Computed values

Formula; Space group; Case; Method; Computed min. direct gap [eV]
tetragonal titanium ruthenium nickel antimonide (Ti2RuNiSb2); I-42d; (110) face, film thickness 8.5 Å; HISS; 0.881
Hf3TiS2Se6; C2; sheet, 1 layer; vdW-DF-C09; 0.297
Ca3PbH2; Cmcm; (110) surface, 13.9 Å film; HSE; 0.369
Rb2LiRhH6; P-3m1; -; LDA; 3.103
tetragonal ordered Mg0.2Hg0.8Se(100) surface; I-4m2; film thickness 4.3 Å; HSE; 2.061
monoclinic MgSbSe2I(100) surface; C2/m; film thickness 13.2 Å; HSE; 1.660
tetragonal Ga2SiS(110) surface; I-42d; film thickness 5.9 Å; r²SCAN; 0.452
orthorhombic InAlS2Se; Cmc2_1; two-dimensional crystal, 2 layers thick; r2SCAN+D3(BJ); 2.410